First-principles data

According to DFT-r2SCAN, orthorhombic S3 Ta1 Tl1 (Pnma, #62) has a mass-specific isochoric heat capacity at 298 K of 0.239 J/(g K).